First-principles data

Q: What does r2SCAN + T-matrix and Boltzmann transport give for Y_{Si} in zinc-blende SiC (neutral charge state with 1 unpaired electron) (remark: this method missed its lab check; leaves out scattering by the defect's spin or reorientation; may not be converged in the phonon mesh)?
A: The 300 K lattice thermal conductivity at a defect density of 1E17 cm-3 is 500 W m⁻¹ K⁻¹, the 300 K lattice thermal conductivity at a defect density of 1E18 cm-3 is 471 W m⁻¹ K⁻¹, the phononic thermal conductivity at room temperature with 1 × 10¹⁹ defects per cubic centimetre is 367 W m⁻¹ K⁻¹ and the kph (300 K, defect conc. 1e20 cm⁻³) is 186 W m⁻¹ K⁻¹.